At the r2SCAN molecular dynamics level, one impact of a neutral 25 eV Xe atom on uncovered Mo(110) substrate (normal incidence, aimed 0.1 Å from the topmost Mo atom, impact parameters 0.10 Å to top-layer Mo and 1.47 Å to Mo lying 2.1 Å below the top, slab temperature 0 K, depth measured from the topmost host atom (negative above it)) (remark: the total energy wasn't well conserved; one trajectory, not a mean) shows an E$_{kin}$ of the slab at 1.3 fs of 0.00 eV, an E$_{kin}$ of the slab at 11.6 fs of 0.00 eV, an E$_{kin}$ of the slab at 22.3 fs of 0.00 eV, an E$_{kin}$ of the slab at 33 fs of 0.01 eV, an E$_{kin}$ of the slab at 44.2 fs of 0.47 eV and an E$_{kin}$ of the slab at 52.2 fs of 6.68 eV.
At the RPBE on r2SCAN geometries level, Sb diffusion via vacancies in ruthenium aluminide (RuAl) (Pm$\bar{3}$m) (replacing aluminum, with an aluminum-site vacancy as its partner) (remark: not checked against measurements; a structure wasn't relaxed in its final electronic state; the vacancy wasn't relaxed in its final electronic state; in the lowest pair an atom of Ru has filled the Al vacancy and left its own site empty) shows a solute–vacancy binding enthalpy at 0 K (positive when the pair is bound) of 0.26 eV.
At the PBEsol on HSE06 geometries level, Al on La's site next to Y on La's site in hexagonal La2O3 (P-3m1) (charge +1, spin 1/2, about C1 symmetry, nucleus: La with 7 O at 2.34 to 2.84 Å, 4.62 Å from the atom with the most spin) (remark: a lower, rearranged state exists) shows a Voronoi spin population of the atom of 0.006 electrons.
According to ωB97M-V/C-PCM//B3LYP-D4, Ge–Si bond cleavage in Ge(OH)F$_2$-SiH$_3$ (a cluster model of SiGe) by F⁻ in aqueous solution (extra explicit waters: 3, etchant: 1 M, mechanism: associative) (remark: this method missed its lab check; the change with temperature is unreliable; ωB97M-V's barriers for Ge and SiGe are far above those from measured etch rates) has a log10 k (Eyring, per bond, k in s⁻¹, 80 °C, 1 M etchant) of -9.5.
At the r2SCAN+rVV10 level, the reaction Cl* + H* → HCl(g) (recombinative desorption) at an adatom and the nearest rest atom (Ge-Cl and Sn-H) on otherwise clean Ge(111)-2×2 with adatoms (1.66 nm² cell) shows a ZPE correction to the barrier of -0.09 eV and a zero-point vibrational energy (ZPVE) correction to the reaction energy for forming the separated products of -0.03 eV.
At the HSE06 level, a vacant Al site close to the coherent, pseudomorphic Al$_{0.5}$Ga$_{0.5}$N/GaN(0001) interface (1.6 Å from interface 1 toward the Al$_{0.5}$Ga$_{0.5}$N interior, Ga-face ((0001)) GaN abutting Al$_{0.5}$Ga$_{0.5}$N, 4 N neighbour shell) (remark: one site in one model; a metastable level; a broken-symmetry spin state; this method missed its lab check) shows a vertical transition level relative to the valence band maximum of GaN, q = +1 → 0 of 1.05 eV, a lattice relaxation energy following the vertical +1 → 0 transition of 0.37 eV, a vertical transition level relative to the valence band maximum of GaN, q = 0 → +1 of 0.32 eV, a lattice relaxation energy following the vertical 0 → +1 transition of 0.36 eV and a ΔQ (+1/0) of 1.5 amu^½ Å.
At the PBEsol on HSE06 geometries level, O-site Cl next to Zr-site Hf in monoclinic zirconia (P2$_1$/c) (charge 0, spin 1/2, on the O site with 3 Zr at a mean 2.09 Å, about C1 symmetry, nucleus: Zr with 7 O at 2.06 to 2.29 Å, 3.12 Å from the atom with the most spin) shows a Voronoi spin population of the atom of 0.159 electrons.
According to HSE06, a Ga vacancy near the SiO$_2$ interface on both polar faces of Al$_{0.25}$Ga$_{0.75}$N (at 3.2 Å into Al$_{0.25}$Ga$_{0.75}$N off interface 1, the Al$_{0.25}$Ga$_{0.75}$N (0001) metal-polar face bordering SiO$_2$, with bonds to 4 N) (remark: one site in one model; this method missed its lab check) has an E(0/-1) − E$_V$, with E$_V$ of Al$_{0.25}$Ga$_{0.75}$N of 1.57 eV, a CTL (0/-1) depth below the Al$_{0.25}$Ga$_{0.75}$N CBM of 2.15 eV, an ε(0/-1) − E$_{VBM}$, a-SiO$_2$ of 2.50 eV, a depth of the (0/-1) defect level below the conduction band edge of amorphous SiO$_2$ of 4.97 eV, an E(-1/-2) − E$_V$, with E$_V$ of Al$_{0.25}$Ga$_{0.75}$N of 2.03 eV and a CTL (-1/-2) depth below the Al$_{0.25}$Ga$_{0.75}$N CBM of 1.69 eV.